Calculated properties

At the PBEsol+D3 level, Al₂NP [Cm] (remark: doubtful: the gap is so narrow that the bands may be inverted) shows a hole mass (harmonic mean over directions) of 0.451 m_e.
At the GGA-PBE level, ideal beta-cristobalite SiO₂ (remark: doubtful) shows a hole mass (harmonic mean over directions) of 1.589 m_e.
At the GGA-PBE level, Na2KS3 [Amm2] (+0.75% uniaxial strain along [100]) shows a hole mass (harmonic mean over directions) of 1.438 m_e, an energy relative to the unstrained cell of 0.088 meV/atom and a uniaxial stress, positive in tension of 0.252 GPa.
At the GGA-PBEsol level, TiO₂ [P3₂21] (-1.2% biaxial strain in the (11-20) plane) (remark: doubtful) shows a hole mass (harmonic mean over directions) of 1.650 m_e. Experimentally, unstrained TiO2 (anatase, I41/amd) has a hole mass of 0.8 m_e.
At the RPBE+D3 level, a 2D sheet of NaBiCl₄ shows a hole mass (harmonic mean over directions) of 2.412 m_e.
According to DFT-LDA, Ga₄AlP₂As₃ [R3m] (+0.5% biaxial strain in the (0001) plane) has a hole mass (harmonic mean over directions) of 0.151 m_e, an energy relative to the unstrained cell of 0.560 meV/atom and a mean in-plane stress, positive in tension of 0.922 GPa.
According to GGA-PBEsol, ZrTiO₄ [Cmmm] (-1% biaxial strain in the (001) plane) has a hole mass (harmonic mean over directions) of 1.879 m_e, an energy relative to the unstrained cell of 2.848 meV/atom and a mean in-plane stress, positive in tension of -3.678 GPa.
At the GGA-PBE level, LiBeSb [P6₃/mmc] shows a hole mass (harmonic mean over directions) of 0.319 m_e, a shear modulus (Hill average) of 25.18 GPa, a Young's modulus (Hill average) of 61.96 GPa, an elastic constant C11 of 143.6 GPa and an elastic constant C12 of 41.71 GPa.
According to GGA-PBEsol, Ca₂Mg₂OF₆ [Pmmn] (-1% biaxial strain in the (001) plane) (remark: doubtful) has a hole mass (harmonic mean over directions) of 8.236 m_e.
According to GGA-PBEsol, MgCdZn₂Te₄ [Pm] has a hole mass (harmonic mean over directions) of 0.254 m_e.
According to rVV10, Sc₂Ge₂Te₅ [P3̄m1] has a hole mass (harmonic mean over directions) of 0.815 m_e, a shear modulus (Hill average) of 20.82 GPa, a Young's modulus (Hill average) of 52.36 GPa, an elastic constant C11 of 74.90 GPa and an elastic constant C12 of 20.25 GPa.
At the GGA-PBE level, ZrGeSi₄N₈ [Pm] shows a hole mass (harmonic mean over directions) of 1.252 m_e.
At the revPBE level, Sn₂Ge₂SeTe₃ [Cm] (-3% uniaxial strain along [001]) shows a hole mass (harmonic mean over directions) of 0.314 m_e.
At the GLLB-SC level, InGaO₃ [R3c] (+3% biaxial strain in the (11-20) plane, other dimensions held) (remark: doubtful) shows a hole mass (harmonic mean over directions) of 1.752 m_e.
According to vdW-DF-cx, B-Ta₂O₅ (at 6 GPa) (remark: doubtful) has a hole mass (harmonic mean over directions) of 3.703 m_e.
At the r²SCAN level, SnSi₇C₈ [P3m1] (+1.2% biaxial strain in the (0001) plane) shows a hole mass (harmonic mean over directions) of 0.617 m_e, an energy relative to the unstrained cell of 5.409 meV/atom and a mean in-plane stress, positive in tension of 6.398 GPa.